DFT results

We ran DFT-r2SCAN on a Ga atom (neighbours O at 1.83, 1.83 and 1.87 Å; H at 1.62 Å; nearest metal Ga at 3.03 Å; 1.62 Å from the defect) at an O vacancy holding one H (charge -1; as H on metal; the missing O was bonded to 2 In and 1 Ga; nearest metals Ga at 1.8 Å, In at 2.2 Å, In at 2.5 Å, Ga at 3.2 Å and In at 3.5 Å) in underdense amorphous InGaZnO4 of density 5.24 g/cm³ (remark: such values missed their lab check; a learned potential made the glass; metals trap two of the electrons, and in HSE06 such forms are almost never as stable as charge +1; includes a lasting rearrangement of the glass) and found that its ⁷¹Ga QCC (C_Q) is 9.9 MHz and its asymmetry parameter of the nuclear quadrupole interaction is 0.33.